Crystal, Space group, System, Theory, Remark, Computed energy band gap [eV], measured
W2Mn4GeSi, P4/mmm, -, DFT-PBEsol, -, 0.00, -
Pt2Ga2Al, P-3m1, "(11-20) surface, 12.7 Å film", HSE12, -, 0.00, -
PdTe (palladium monotelluride), R3m, "(112̄0) surface, film 16.6 angstroms in thickness", vdW-DF-cx, -, 0.00, "bulk PdTe (NiAs type, P63/mmc): band gap 0 eV (a metal, no gap)"
TiCoGe, -, "slab model of the (101̄0) surface, thickness ≈ 10 Å, indices referred to the ordered cell", DFT-HSE06, -, 0.00, -
Rb₂BaCd₂Se₃S, Cm, -, TPSSh, -, 2.22, -
In₅P₃Sb₂, C2, "(100) surface, film 9.7 angstroms in thickness", DFT-HSE06, -, 1.46, -
SrCuZnGe₂, -, "slab model of the (100) surface, thickness ≈ 9 Å, indices referred to the ordered cell", mBEEF, -, 0.00, -
MnIr₄, I4/m, -, HSEsol, not the ground state, 0.00, -
TaWS₃Se, Pm, "2D slab, 1L", DFT (LDA), -, 0.00, -
Ni₈N, Fm3̄m, "(111) surface, film 12.3 angstroms in thickness", HISS, -, 0.00, -
GeSSe, P2₁/c, "2D slab, 1L", HSE06+D3, -, 3.39, -
TaVSi₂As₂, P4mm, -, DFT-HSE06, -, 0.00, -
YPdZn, P6̄2m, "(101̄0) surface, film 12.5 angstroms in thickness", DFT-PBEsol, -, 0.00, -
Bi₄SnSiO₁₀, Cm, -, evGW@r2SCAN, -, 3.90, -
NbVIr6, P-6m2, -, DFT (LDA), -, 0.00, -
V2MoMn, F-43m, "(110) surface, 4.2 Å film", DFT-HSE06, -, 0.00, -
ZnWO₄ (zinc tungstate), P2₁/c, -, DFT-HSE06, "doubtful: the cells may differ in a second way, such as a distortion that only some of them made, so their differences needn't come from the stated change", 2.17, -
NbTe₃, Cmcm, "2D slab, 1L", r2SCAN+D3(BJ), -, 0.00, -
V4Mo, -, "(0001) film, about 9 Å thick ({111} on the underlying cubic axes), with Ti for the outermost V", DFT-r2SCAN, doubtful, 0.00, -
ScTiHf₂Pd₁₂, I4/mmm, -, DFT-r2SCAN, -, 0.00, -
KLiO, Cmce, "(110) surface, film 12.8 angstroms in thickness", DFT-r2SCAN, -, 2.06, -
NiCu₅, P3̄m1, "(112̄0) surface, film 6.3 angstroms in thickness", WC, -, 0.00, -
TiIr, -, "(010) film, about 8 Å thick ({110} on the underlying tetragonal axes), with Co for the outermost Ir", DFT (LDA), -, 0.00, -
Rb2SbF5, Cmcm, "(001) surface, 6.8 Å film", DFT-PBEsol, -, 4.05, -
L12 CrPt3, Pm-3m, "(311) surface, 3.5 Å film", DFT-HSE06, -, 0.00, -
BaCuS₂, P4/mmm, -, HSE12s, -, 0.00, -
Ca₄BiTe₂I, I4/mmm, "(100) surface, film 15.8 angstroms in thickness", DFT-HSE06, -, 1.81, -
Zr₃Mn₂Au, P4/mmm, "(110) surface, film 6.7 angstroms in thickness", DFT-HSE06, -, 0.00, -
Pb₅SSe₃Te, Cm, "(010) surface, film 4.3 angstroms in thickness", DFT (LDA), -, 1.36, -
PdTeO3, P21/m, -, DFT-HSE06, -, 2.05, -
Cd₂Hg₂ZnSe₂S₃, Cm, -, TM, -, 0.32, -
Ta₂W₂Ir, I4/mmm, -, DFT-r2SCAN, -, 0.00, -